Computed values

formula, symmetry, theory, result
Sc₂HfVO₆, R3, r2SCAN+U and HSE06, 15 component of the elastic stiffness tensor in Voigt notation -2.6 GPa
KReF₈, P4/nmm, r²SCAN, minimum rhenium–fluorine bond distance d_min 1.89 Å; minimum potassium–fluorine bond distance d_min 2.86 Å